Simulation summary

BaZrIn6 intermetallic (#123), ε_[001] = +1%, uniaxial by DFT (LDA) => density of states within about 0.2 eV of the Fermi energy 0.479 states/eV per atom
VWCN (#160) by DFT (r2SCAN) => density of states within about 0.2 eV of the Fermi energy 0.424 states/eV per atom, mean Fermi velocity ⟨vF⟩ 4.648 10⁵ m/s
niobium tungsten sulfide NbWS4, two-dimensional crystal, in-plane strain: +1.6%, biaxial by DFT (PBEsol) => density of states within about 0.2 eV of the Fermi energy 0.408 states/eV per atom, total energy per atom referenced to zero strain 8.064 meV per atom, average in-plane stress σ2D (+ tensile, − compressive) 2.593 N/m
alpha-Ta by DFT (PBE) => density of states within about 0.2 eV of the Fermi energy 1.348 states/eV per atom, mean Fermi velocity ⟨vF⟩ 5.880 10⁵ m/s
Hf3ZrN4 (Cmmm) by DFT (PBE) => density of states within about 0.2 eV of the Fermi energy 0.326 states/eV per atom
1T-TiSe2 (#164), pressurized to 3 GPa by optB88-vdW => density of states within about 0.2 eV of the Fermi energy 0.279 states/eV per atom, mean Fermi velocity ⟨vF⟩ 3.650 10⁵ m/s
TiWS2Se2, two-dimensional crystal by DFT (PBEsol) => density of states within about 0.2 eV of the Fermi energy 0.591 states/eV per atom
MoVS2Se2 (#187) by PBE+rVV10L => density of states within about 0.2 eV of the Fermi energy 0.429 states/eV per atom, spin polarisation near the Fermi level -44.14 %, largest local magnetic moment (spin contribution) 0.650 Bohr magnetons